{"formula": "InPb2Bi", "sg": "#123", "xc": "r2SCAN+rVV10", "volume [Å³/atom]": 29.8}
{"formula": "AlGeSe3", "sg": "R-3", "xc": "r2SCAN+rVV10", "volume [Å³/atom]": 23.1}
{"formula": "Rb4Hf2(O2)F10", "sg": "#58", "xc": "r2SCAN+rVV10", "volume [Å³/atom]": 15.6}
{"formula": "TiP-type HfP", "xc": "r²SCAN", "volume [Å³/atom]": 18.0}
{"formula": "ZrAgBi", "sg": "#129", "xc": "rev-vdW-DF2", "volume [Å³/atom]": 23.4}
{"formula": "BaLa2S4", "sg": "#122", "xc": "r²SCAN", "volume [Å³/atom]": 25.7}
{"formula": "Rb2Mo3O9(TeO3)", "sg": "P31c", "xc": "r²SCAN", "volume [Å³/atom]": 15.8}
{"formula": "SrLa7Ni4Se8S8", "sg": "#8", "xc": "GGA-PBEsol", "volume [Å³/atom]": 21.4}
{"formula": "GeSi3C4", "sg": "#31", "xc": "r²SCAN", "volume [Å³/atom]": 10.7}
{"formula": "Y4GeSi3O14", "sg": "#6", "xc": "r²SCAN", "volume [Å³/atom]": 13.1}
{"formula": "AgZn2Al", "sg": "#160", "xc": "r²SCAN", "volume [Å³/atom]": 15.5}
{"formula": "Cs2HfWB2O9", "sg": "#33", "xc": "r²SCAN", "volume [Å³/atom]": 18.6}
{"formula": "CoZnIn2", "sg": "P42/mnm", "xc": "r²SCAN", "volume [Å³/atom]": 18.6}
{"formula": "ZnAl2SnP4", "sg": "#82", "xc": "r²SCAN", "volume [Å³/atom]": 21.5}
{"formula": "Li4Pd", "sg": "#87", "xc": "r²SCAN", "volume [Å³/atom]": 16.6}
{"formula": "BaMn2As2", "sg": "#139", "xc": "r²SCAN", "volume [Å³/atom]": 23.4}